We ran r2SCAN+rVV10 on K₄ZnCl₆ (space group No. 167) and found that its calculated smallest direct gap is 4.94 eV. When NiFeSnO₄ (space group No. 74) is calculated with HSE06, the calculated smallest direct gap is 1.75 eV and the calculated E_gap with SO coupling is 1.63 eV. We ran r2SCAN+U on FeF3 (space group Pm-3m) and found that its calculated smallest direct gap is 4.29 eV. When tetragonal Ruddlesden-Popper Sr₃Hf₂O₇ is calculated with HSE06, the calculated smallest direct gap is 5.48 eV, the calculated E_gap with SO coupling is 5.25 eV and the calculated SOC-corrected minimum direct gap is 5.40 eV. We ran HSE06 on Yb₂NiIrO₆ (space group No. 12) and found that its calculated smallest direct gap is 0.74 eV. When AuTiF6 (space group P-1) is calculated with HSE06, the calculated smallest direct gap is 3.10 eV and the calculated E_gap with SO coupling is 2.89 eV. When Fe₂P₅O₁₆ (space group No. 13) is calculated with HSE06, the calculated smallest direct gap is 0.47 eV. When Ba₄GaTaO₈ (space group No. 65) is calculated with GW (G0W0@r2SCAN), the calculated smallest direct gap is 5.28 eV, the Z(VBM) is 0.76, the Z factor at the conduction band edge is 0.85, the calculated E_gap with SO coupling is 5.26 eV and the calculated SOC-corrected minimum direct gap is 5.26 eV. When GaPSe₄ (space group No. 15) is calculated with r2SCAN+rVV10, the calculated smallest direct gap is 1.48 eV. When Cs₃CoI₅ (space group No. 62) is calculated with HSE06, the calculated smallest direct gap is 3.30 eV and the calculated E_gap with SO coupling is 3.08 eV. When LiTl₃Pa₂Te₆ (space group No. 12) is calculated with HSE06, the calculated smallest direct gap is 1.83 eV. We ran HSE06 on LaBi₃Cr₄O₁₂ (space group No. 6) and found that its calculated smallest direct gap is 3.76 eV and its calculated E_gap with SO coupling is 3.25 eV. We ran r2SCAN+rVV10 on Rb3K2AuP2 (space group R-3m) and found that its calculated smallest direct gap is 1.79 eV and its calculated E_gap with SO coupling is 1.46 eV. When PtIrO₄ (space group No. 10) is calculated with HSE06, the calculated smallest direct gap is 0.73 eV. We ran r2SCAN on LiBiS₂ (space group No. 166) and found that its calculated smallest direct gap is 1.76 eV and its calculated E_gap with SO coupling is 1.04 eV. When LiYO₂ (space group No. 62) is calculated with HSE06, the calculated smallest direct gap is 6.38 eV and the calculated E_gap with SO coupling is 6.35 eV. We ran HSE06 on Cs₂BiPuO₆ (space group No. 225) and found that its calculated smallest direct gap is 2.52 eV. We ran HSE06 on La₂HfVN₅ (space group No. 36) and found that its calculated smallest direct gap is 1.92 eV, its calculated E_gap with SO coupling is 1.78 eV and its calculated SOC-corrected minimum direct gap is 1.92 eV. We ran HSE06 on NaMn(SO₄)₂ (space group No. 12) and found that its calculated smallest direct gap is 2.86 eV. When MgCdCo₂F₈ (space group No. 65) is calculated with HSE06, the calculated smallest direct gap is 4.54 eV. We ran HSE06 on C14H8N6O4Pb (space group P21212) and found that its calculated smallest direct gap is 3.00 eV, its calculated E_gap with SO coupling is 2.89 eV and its calculated SOC-corrected minimum direct gap is 2.89 eV. We ran HSE06 on AgAuCl₆ (space group No. 12) and found that its calculated smallest direct gap is 1.79 eV, its calculated E_gap with SO coupling is 1.78 eV and its calculated SOC-corrected minimum direct gap is 1.78 eV. We ran HSE06 on meridianiite-type MgCrO₄·11H₂O and found that its calculated smallest direct gap is 4.65 eV and its calculated E_gap with SO coupling is 4.65 eV. We ran HSE06 on Na₃(H₂SO₄)(HSO₄)₃ (space group No. 1) and found that its calculated smallest direct gap is 7.77 eV and its calculated E_gap with SO coupling is 7.77 eV.